DFT results

r2SCAN+rVV10 run on SnCdTe2 (P3m1, No. 156), -1.5% biaxial strain in the (0001) plane finished: frequency of the lowest Γ-point optical mode (negative values denote imaginary frequencies) = 16.54 1/cm
GGA-PBEsol run on ScAu2NiB (P4/mmm, No. 123) finished: frequency of the lowest Γ-point optical mode (negative values denote imaginary frequencies) = -99.76 1/cm
r²SCAN run on BAl3Sb4 (R3m, No. 160), at 1.5 GPa finished: frequency of the lowest Γ-point optical mode (negative values denote imaginary frequencies) = 42.78 1/cm
SevenNet-0 (machine-learned potential) run on Rb2In2SiGe3O12 (P1, No. 1) finished: frequency of the lowest Γ-point optical mode (negative values denote imaginary frequencies) = 57.24 1/cm
r²SCAN run on Ti6SeO5 (P-62m, No. 189), +1% biaxial strain in the (10-10) plane finished: frequency of the lowest Γ-point optical mode (negative values denote imaginary frequencies) = 164.7 1/cm
GGA-PBEsol run on Hf2SnN (R-3m) finished: frequency of the lowest Γ-point optical mode (negative values denote imaginary frequencies) = 79.16 1/cm
rVV10 run on copper(II) sulfide (Pmmn, No. 59) finished: frequency of the lowest Γ-point optical mode (negative values denote imaginary frequencies) = 109.1 1/cm
r²SCAN run on MgAs2 (I4_122, No. 98), at 2 GPa finished: frequency of the lowest Γ-point optical mode (negative values denote imaginary frequencies) = 83.17 1/cm, average lattice thermal conductivity at 300 K = 6.510 W m⁻¹ K⁻¹, lattice thermal conductivity perpendicular to the c axis at 300 K = 5.516 W m⁻¹ K⁻¹, c-axis component of the lattice thermal conductivity tensor at 300 K = 8.496 W m⁻¹ K⁻¹, κl,avg (300 K, no isotope scattering) = 6.559 W m⁻¹ K⁻¹
HISS+SOC run on RbCuC2 (P4/mmm) finished: frequency of the lowest Γ-point optical mode (negative values denote imaginary frequencies) = 45.86 1/cm
LDA run on NbWCr2 (Fm-3m, No. 225) finished: frequency of the lowest Γ-point optical mode (negative values denote imaginary frequencies) = 208.7 1/cm
HSE12 run on zirconium monogermanide (Cmcm, No. 63), +3% biaxial strain in the (001) plane finished: frequency of the lowest Γ-point optical mode (negative values denote imaginary frequencies) = 92.60 1/cm
EAM (force field) run on CoPdNi4 (P3m1, No. 156) finished: frequency of the lowest Γ-point optical mode (negative values denote imaginary frequencies) = 57.77 1/cm
GGA-PBEsol run on RbMg4Bi3 (P4/mmm) finished: frequency of the lowest Γ-point optical mode (negative values denote imaginary frequencies) = 38.97 1/cm, average lattice thermal conductivity at 300 K = 1.250 W m⁻¹ K⁻¹, lattice thermal conductivity perpendicular to the c axis at 300 K = 1.665 W m⁻¹ K⁻¹, c-axis component of the lattice thermal conductivity tensor at 300 K = 0.420 W m⁻¹ K⁻¹, κl,avg (300 K, no isotope scattering) = 1.287 W m⁻¹ K⁻¹
MACE-MPA-0 (machine-learned potential) run on MgLaPt2Al2 (P-3m1, No. 164) finished: frequency of the lowest Γ-point optical mode (negative values denote imaginary frequencies) = 58.81 1/cm
r²SCAN run on Al3Tl2P3S3 (Pm) finished: frequency of the lowest Γ-point optical mode (negative values denote imaginary frequencies) = 29.65 1/cm
r²SCAN run on RhNiCuAl3 (P4mm, No. 99) finished: frequency of the lowest Γ-point optical mode (negative values denote imaginary frequencies) = 124.9 1/cm